* gas-phase metathesis Si(CH3)3(N(CH3)2) + Zn(C2H5)2 → Si(CH2CH3)(CH3)2(N(CH3)2) + Zn(C2H5)(CH3): ωB97M-V//ωB97X-D3(BJ) (remark: not checked against measurements) reaction enthalpy at 298 K -11.9 kJ/mol, Gibbs energy of reaction at 100 °C and 1 bar -12.8 kJ/mol, Gibbs energy of reaction at 200 °C and 1 bar -13.0 kJ/mol, Gibbs energy of reaction at 300 °C and 1 bar -13.1 kJ/mol, Gibbs energy of reaction at 400 °C and 1 bar -13.2 kJ/mol
* bixbyite In2O3 (#206), nearest-neighbor N_O–Ge_In pair, charge +3, spin 1/2, on the In site with 6 O at a mean 2.19 Å, about C1 symmetry, nucleus: Ge with 4 O at 1.84 to 1.93 Å and 1 N at 1.87 Å, part of the defect, 1.87 Å from the atom with the most spin: HSE quadrupole coupling eQVzz/h of ⁷³Ge -16.9 MHz, field-gradient asymmetry η 0.71, net spin on the atom (in its Voronoi cell) -0.003 electrons, net s spin on the atom (in its PAW sphere) -0.006 electrons, net p spin on the atom (in its PAW sphere) -0.008 electrons, net d spin on the atom (in its PAW sphere) 0.004 electrons